First-principles data

Formula & Case & Method & Remark & Result \\
\hline
rearranged a-Si$_3$N$_4$ slab with NH$_2$ and NH species & one impact of a neutral 25 eV He atom, at normal incidence, lateral offsets 1.12 Å from N (4.2 Å down from the top) and 0.41 Å from Si (5.2 Å down from the top), surface at 0 K, at F$_{max}$ on the projectile & r2SCAN+rVV10 on r2SCAN geometries & not checked against measurements; the pseudopotentials make the closest collision's repulsion too low; one trajectory, not a mean; a learned potential made the glass & potential energy referenced to the undisturbed surface and a distant projectile 13.83 eV \\
elementary step SiH$_3$N(CH$_3$)$_2$* → SiH$_2$N(CH$_3$)$_2$* + H* on the Cp-precovered (4.0 per nm²) Si-terminated CoSi$_2$(111) surface & periodic surface cell of 1.49 square nanometres & harmonic transition-state theory on rev-vdW-DF2 & this method missed its lab check on clean surfaces' barriers; an adsorbed state may be short-lived; the layer has a lower arrangement that the search missed; the saddle has no imaginary mode on a rigid slab; the layer rearranges into a higher form than its reference, and a lower one may exist; may be too fast, as any rise to the separated fragments isn't counted & base-10 logarithm of the forward reaction rate constant in s⁻¹ at 200 °C -1.2; base-10 logarithm of the forward reaction rate constant in s⁻¹ at 300 °C 0.8; base-10 logarithm of the forward reaction rate constant in s⁻¹ at 400 °C 2.2 \\
B3 AlAs & hydrogen at an interstitial site paired with a missing arsenic atom ($\mathrm{H_{i}}$–$\mathrm{v_{As}}$), charge +2, atom: As with 4 Al at 2.40 to 2.50 Å, 4.0 Å from the defect & HSE06 ΔSCF on r2SCAN geometries & such values missed their lab check; one k-point can split like atoms by about 0.3 eV & As 3d XPS chemical shift relative to the defect-free host 0.80 eV \\
Si/Ti-terminated Ti$_5$Si$_3$(0001) with adsorbed Ti(N(CH$_3$)$_2$)3 & - & rev-vdW-DF2 & this method missed its lab check; the program warned about an electronic state & formation energy w.r.t. Ti(s) + CH$_4$(g) + NH$_3$(g) + H$_2$(g) 1.08 eV \\
subsurface B interstitial in RuAl(110) (Al/Ru termination) & 1.3 × 10¹⁴ B atoms/cm², most stable position in the 2.15–4.3 Å depth range & BEEF-vdW on rescaled rev-vdW-DF2 geometries & the same calculation in rev-vdW-DF2 missed its lab check on pure metals & formation energy of absorbed B from gas-phase BH$_3$ with 3/2 H$_2$(g) as by-product (negative means exothermic) -0.11 eV; ΔE vs. B(ads) 0.92 eV \\
Al(N(CH$_3$)$_2$)2* + CuCl* → Al(N(CH$_3$)$_2$)2Cl* + Cu* on the Al/Cu-terminated (101) surface of θ-CuAl$_2$ & - & rev-vdW-DF2 & this method puts whole depositions too far uphill & reaction energy with each species adsorbed separately -0.63 eV \\
the product complex of the gas-phase protolysis GaF2I + HI → GaFI2 + HF & singlet & PW6B95-D3(BJ)//ωB97X-D3(BJ) & not checked against measurements & ΔH_298 with respect to the isolated reactants -73.0 kJ/mol \\
hexagonal La$_2$O$_3$(0001) hydroxylated to 10.0 OH groups/nm² & O atom (bonded to C, and to La of the surface; accepting an H bond from O) of intact adsorbed acetylacetone (enol), surface coverage 0.83 nm⁻² & PBEsol ΔSCF on r2SCAN+rVV10 geometries & not checked against measurements; one of several forms of this termination; the surface is metastable, as it has a lower form; at best metastable, as a reacted form is lower; a bond of the surface opens; a little less sure, as it converged slowly & O 1s binding energy shift relative to O bonded to C in gas-phase acetylacetone -2.77 eV \\
Sn at the (114)[1$\bar{1}$0] Σ9 STGB of fcc Rh & Rh-site substitution, solute areal density 3.26 nm⁻² & r2SCAN & - & minimum Sn-Sn distance 2.69 Å; d$_{min}$(Sn-Rh) 2.76 Å; QTAIM (Bader) atomic charge of the Sn solute 0.64 e; Δδ$_n$ (normal expansion, relative to clean GB) 0.17 Å \\
the gas-phase dissociative electron attachment e⁻ + TiCl3(Me-amd) → TiCl2(Me-amd) + Cl⁻ & Me-amd: N,N'-dimethylacetamidinato & r2SCAN-D4//ωB97X-D3(BJ) & not checked against measurements & thermochemical threshold E$_{th}$(0 K) 0.13 eV \\
SiO$_2$(101) (α-cristobalite, 4.9 OCH$_3$ nm⁻²) & C atom (in C2H5S; bonded to 3 H and C) of reacted EtSH (split into C3H8S (with CH3 from the slab, with no bond to the surface) and H (on O)), surface coverage 0.61 nm⁻² & r2SCAN ΔSCF on r2SCAN+rVV10 geometries & its lab check passed, but had no case like this; other products may be lower & C 1s BE (vs. E$_{vac}$ of the adsorbate-free surface, one-point calibration to experiment) 289.89 eV \\
step with initial state cyclo[C(C(CH)(CH$_3$))CHCHC(CH$_3$)(O)CHCH]* and final state cyclo[C(C(CH)(CH$_3$))CCHC(CH$_3$)(O)CHCH]* + H* on Ru (10$\bar{1}$1) & - & RPBE//rev-vdW-DF2 & not checked against measurements & reaction energy with each species adsorbed separately -0.39 eV \\